First-principles data

[r²SCAN] Y1.25Gd0.75O3 (space group Ia-3), random alloy: formation energy = -3.81 eV/atom
[HSE] bixbyite In₂O₃, Hf_In–Hf_In center: binding energy (positive if they attract) (Fermi level at the host's own trapped hole's level) = -0.30 eV, binding energy (positive if they attract) (Fermi level at mid-gap) = -0.30 eV, binding energy (positive if they attract) (Fermi level at the conduction band's bottom) = -0.30 eV, binding energy (positive if they attract) (between neutral defects) = -0.30 eV